First-principles data

According to PBEsol, Al2PAs (R3m) (under biaxial strain of +1% in the (0001) plane, other dimensions fixed) has a lowest zone-center optical phonon frequency (negative if imaginary) of 87.36 cm^-1 and an orientationally averaged electronic relative permittivity ε_r,∞ of 8.979.
According to GFN1-xTB (tight binding), Ga7N6As (R3m) has an incompressibility of 86 GPa.